Q: What does r²SCAN+rVV10 with HSE06 band edges give for Cu(110)/InSbS3(001) (remark: this method failed a lab check: a barrier's change between two metals on one substrate)?
A: The electron barrier is 0.521 eV and the hole barrier is 1.63 eV.